At the HSE06 hybrid DFT level, the complex formed by substitutional tantalum on the hafnium site and substitutional nitrogen on the oxygen site in monoclinic HfO2 [No. 14] (3-fold Hf-coordinated O site, mean distance 2.08 Å, total magnetic moment 0 μB for q = +2 and 1 μB for q = +1) (remark: one charge is never the lowest (negative U); a lower electronic state was found; the carrier changes its orbital on the way; one vibration describes it poorly; from an extrapolated curve; such barriers missed their lab check, and real ones can be far lower) shows a classical electron capture barrier at charge +2 from the configuration coordinate diagram of 0.01 eV.